Computed values

Crystal; Space group; Method; Mean distance between the Gd site and its first-shell neighbors [Å]
monoclinic Gd2O3; No. 12; GGA-PBE; 2.348